1. monoclinic HfO2 [P21/c], vanadium (V, which isn't a vacancy) on Hf's site, net spin 1 μB at charge 0 and 2 μB at charge -1: HISS (remark: the host also self-traps holes; such values missed their lab check) PL FWHM (0 K, hole capture, initial charge -1) 0.54 eV